1. adsorbed Si2H6 on the Si-terminated (111) surface of C54-phase TiSi2 at a N(CH3)2 precoverage of 3.7 nm⁻², surface cell area 1.36 nm²: optB88-vdW//rev-vdW-DF2 (remark: the same calculation in rev-vdW-DF2 missed its lab check on clean surfaces; an adsorbed state may be short-lived; it may split as it lands; it binds differently on the clean surface) coverage-induced change in adsorption energy from the clean surface (positive if weaker) 0.07 eV
2. third transition state in the aqueous cleavage of the Si-O bond of Si(NH2)3-OSiH3 (a cluster model of silicon oxynitride) by HF, 3 further explicit waters, etchant at 1 mol/L, associative path; at this point: Si-F forms: ωB97M-V/SMD//B3LYP-D4 Wiberg bond order (WBO) of the silicon–oxygen bond to the leaving group 0.67, intrinsic atomic orbital (IAO) charge on the Si center 1.80 e, intrinsic atomic orbital (IAO) charge of the departing oxygen -1.01 e, Wiberg bond index of the forming Si–F bond 0.10
3. boron-doped wurtzite AlN (8.33% of cation sites), zero stress, one Al44B4N48 special quasirandom structure (SQS): r²SCAN+rVV10 (remark: not checked against measurements) unit-cell parameter a 3.061 angstrom, c 4.906 angstrom
4. HfCl4 adsorbed on bare TiC(100), coverage 0.82 per nm², intact: rev-vdW-DF2 (remark: the same calculation in r2SCAN+rVV10 missed its lab check) E_ads (negative for stable adsorption) -2.56 eV
5. GeSi3 in P-4m2, Na on Si's site, an ordered alloy, on the 2g site with 2 Si + 2 Ge neighbours at a mean 2.38 Å: r²SCAN with HSE06 band edges (remark: a further charge may be stable; this method missed its lab check) highest stable charge state 1 e
6. the reaction SiH2I* → SiH2* + I* on Si-terminated hexagonal MoSi2(10-11): optB88-vdW//rev-vdW-DF2 (remark: not checked against measurements; the surface itself rearranges) reaction energy E_rxn, non-interacting separate adsorbates -0.52 eV
7. wurtzite beryllia, substitutional silicon on the beryllium site (Si_Be): r²SCAN with HSE06 band edges (remark: a further charge may be stable) highest stable charge state 2 e, lowest stable net charge -4 e
8. an O vacancy in a stack of monoclinic HfO2(010) between TiN(001) electrodes, 4.3 Å from the electrode's outer plane at interface 1, in the monoclinic HfO2, at a site bonded to 3 Hf, 9.4×10¹³ per cm²: LAK (remark: one site in one model) Bader electrons gained by the electrode from the defect -0.04
9. a free-standing (101) film of 12 cation layers cut from polar orthorhombic (Pca21) Hf0.5Zr0.5O2, polar axis c, Hf and Zr in alternate planes, with 1 × (F⁻ added on the positive face and O replaced by F on the negative face) per 37 Å² cell: r²SCAN+rVV10 (remark: the same calculation in HSE06 missed its lab check; the k-mesh can miss a band edge) IE from the bulk valence band edge (P⁺ face) 7.01 eV, ionisation energy I from bulk Ev at the surface with negative bound charge 7.31 eV
10. SiO2(101) (α-cristobalite, 4.9 NH2/nm²), band of the N-H stretch of NH bonded to Hf and Si (one mode per cell) at the reacting site after the step N-H* + Hf(NEtMe)4 → N-Hf(NEtMe)3* + HNEtMe, cell area 1.6 nm²: rev-vdW-DF2 (remark: not checked against measurements; one of several forms of this termination; the product may have lower forms) IR intensity per cell with the field normal to the surface 1.2 km/mol
11. Sn adatom on Ag(111): GGA-PBEsol (remark: the same calculation in r2SCAN+rVV10 missed its lab check on barriers) Ea for hopping along the fast-diffusion direction 0.068 eV
12. TS2 (aqueous Sn–O cleavage by HF2⁻, Sn(OH)3-OSn(OH)3 cluster model of SnO2), 1 further explicit water, etchant at 1 mol/L, a path on which the metal first binds the new group; at this point: H transfer: B3LYP-D4/C-PCM r(Sn–O_leaving) 2.070 angstrom, imaginary frequency magnitude 118 cm-1